Simulation summary

When rhombohedral YScO3 (yttrium scandate) (R3, no. 146) is calculated with DFT (PBEsol), the lattice constant a is 5.626 Å, the lattice constant c is 14.62 Å, the density is 4.519 g/cm³, the mean distance to the nearest neighbour is 2.116 Å and the mean distance from Y to its 6 nearest neighbours is 2.268 Å. In experiments on YScO3 (perovskite, Pnma), the density is 4.931 g/cm³ (from unit-cell volume).